Calculated properties

We ran r²SCAN+rVV10 with HSE06 band edges on Zr(10$\bar{1}$0) on AlF$_3$(01$\bar{1}$2) (remark: this method failed a lab check: a barrier's change between two metals on one substrate) and found that its n-type Schottky barrier is 1.85 eV and its p-type Schottky barrier is 8.89 eV.
When PtCoO$_2$(0001) on Rb$_3$AuO(110) is calculated with r²SCAN+rVV10 with HSE06 band edges (remark: this method failed a lab check: a barrier's change between two metals on one substrate), the n-type Schottky barrier is 0.800 eV and the p-type Schottky barrier is 0.173 eV.
We ran r²SCAN with HSE06 band edges on the SiGe(001)–Rh interface and found that its n-type Schottky barrier is 0.743 eV and its p-type Schottky barrier is 0.291 eV.
We ran r²SCAN+rVV10 with HSE06 band edges on TbTe(100) on SrAgP(10$\bar{1}$4) (remark: this method failed a lab check: a barrier's change between two metals on one substrate; 4f levels left out) and found that its n-type Schottky barrier is 0.779 eV and its p-type Schottky barrier is 0.164 eV.
When the LaNi₂(110) [Fd3̄m]/Cu₂ZnGeS₄(110) [I4̄2m] contact, lattice match 2 is calculated with r²SCAN+rVV10 with HSE06 band edges (remark: this method failed a lab check: a barrier's change between two metals on one substrate), the n-type Schottky barrier is 0.482 eV and the p-type Schottky barrier is 1.18 eV.
We ran r²SCAN+rVV10 with HSE06 band edges on Os(0001) on LiTaO3(10−10) (lithium niobate structure) and found that its n-type Schottky barrier is 1.64 eV.
We ran r²SCAN+rVV10 with HSE06 band edges on a film of Ni(111) on rutile-structured SnO$_2$(101) and found that its n-type Schottky barrier is 0.0964 eV.
When Fm-3m TiN(100) on F-43m InAs(100) is calculated with r²SCAN+rVV10 with HSE06 band edges (remark: this method failed a lab check: a barrier's change between two metals on one substrate), the n-type Schottky barrier is -0.418 eV and the p-type Schottky barrier is 0.709 eV.
When Cu(100) on Ba$_2$MgWO$_6$(100) is calculated with r²SCAN+rVV10 with HSE06 band edges (remark: this method failed a lab check: a barrier's change between two metals on one substrate), the n-type Schottky barrier is 0.567 eV and the p-type Schottky barrier is 3.72 eV.
When the AlGaSb$_2$(110)–Be interface is calculated with r²SCAN with HSE06 band edges (remark: this method failed a lab check: a barrier's change between two contacts on one III–V crystal; this method failed a lab check: a barrier's change between two nitrides or other such compounds on Si or Ge), the n-type Schottky barrier is 0.248 eV and the p-type Schottky barrier is 0.600 eV.
We ran r²SCAN with HSE06 band edges on Cd on Cd2SeTe(110) (remark: this method failed a lab check: a barrier's change between two contacts on one III–V crystal; this method failed a lab check: a barrier's change between two nitrides or other such compounds on Si or Ge) and found that its n-type Schottky barrier is 0.0247 eV and its p-type Schottky barrier is 1.07 eV.
When Au(100) on PrOCl(001) is calculated with r²SCAN+rVV10 with HSE06 band edges (remark: this method failed a lab check: a barrier's change between two metals on one substrate; 4f levels left out), the n-type Schottky barrier is 2.45 eV and the p-type Schottky barrier is 3.45 eV.
We ran r²SCAN with HSE06 band edges on the CdTe(001)–Zr$_5$Si$_3$ interface (remark: this method failed a lab check: a barrier's change between two contacts on one III–V crystal; this method failed a lab check: a barrier's change between two nitrides or other such compounds on Si or Ge) and found that its n-type Schottky barrier is 0.350 eV and its p-type Schottky barrier is 0.893 eV.
When a film of Ti(0001) on orthorhombic perovskite-structured LaScO$_3$(100) is calculated with r²SCAN+rVV10 with HSE06 band edges, the n-type Schottky barrier is 1.15 eV.
When TbHg(100) on SrCaGe(100) is calculated with r²SCAN+rVV10 with HSE06 band edges (remark: this method failed a lab check: a barrier's change between two metals on one substrate; 4f levels left out), the n-type Schottky barrier is 0.614 eV and the p-type Schottky barrier is 0.243 eV.
We ran r²SCAN+rVV10 with HSE06 band edges on Pt(111) on BaMg$_2$Sb$_2$(0001) (remark: this method failed a lab check: a barrier's change between two metals on one substrate) and found that its n-type Schottky barrier is 0.468 eV and its p-type Schottky barrier is 0.698 eV.
When Fm-3m Pd(100) on I41/a SrZnF4(001) is calculated with r²SCAN+rVV10 with HSE06 band edges (remark: this method failed a lab check: a barrier's change between two metals on one substrate), the n-type Schottky barrier is 2.21 eV and the p-type Schottky barrier is 5.45 eV.
We ran r²SCAN+rVV10 with HSE06 band edges on Fm-3m PrH2(110) on Pnnm CaBr2(010), fit 2 (remark: this method failed a lab check: a barrier's change between two metals on one substrate; 4f levels left out) and found that its n-type Schottky barrier is 0.990 eV and its p-type Schottky barrier is 4.90 eV.
We ran r²SCAN+rVV10 with HSE06 band edges on Co$_2$Si(100) on Mg$_2$V$_2$O$_7$(001) (remark: this method failed a lab check: a barrier's change between two metals on one substrate) and found that its n-type Schottky barrier is 0.536 eV and its p-type Schottky barrier is 3.69 eV.
We ran r²SCAN with HSE06 band edges on Au on InAs(001) (remark: this method failed a lab check: a barrier's change between two contacts on one III–V crystal; this method failed a lab check: a barrier's change between two nitrides or other such compounds on Si or Ge) and found that its n-type Schottky barrier is -0.329 eV and its p-type Schottky barrier is 0.579 eV. As measured, Au on InAs has a Schottky barrier for holes of 0.47 eV (interface Fermi level relative to valence-band maximum).
We ran r²SCAN+rVV10 with HSE06 band edges on NbRh$_3$(110) on CdF$_2$(110) (remark: this method failed a lab check: a barrier's change between two metals on one substrate) and found that its n-type Schottky barrier is 0.254 eV and its p-type Schottky barrier is 4.97 eV.
We ran r²SCAN+rVV10 with HSE06 band edges on VB$_2$(10$\bar{1}$2) on AlSb(110) (remark: this method failed a lab check: a barrier's change between two metals on one substrate) and found that its n-type Schottky barrier is 1.00 eV and its p-type Schottky barrier is 0.553 eV.
We ran r²SCAN+rVV10 with HSE06 band edges on P6/mmm YGa2(10-11) on P-4m2 InGaP2(100) [zincblende (110)] (remark: this method failed a lab check: a barrier's change between two metals on one substrate) and found that its n-type Schottky barrier is 0.804 eV and its p-type Schottky barrier is 0.977 eV.
We ran r²SCAN+rVV10 with HSE06 band edges on 1L-PtTe$_2$ contacted by RuAl(110) (remark: this method failed a lab check: a barrier's change between two contacts, against spectra) and found that its n-type Schottky barrier is 0.985 eV and its p-type Schottky barrier is -0.334 eV.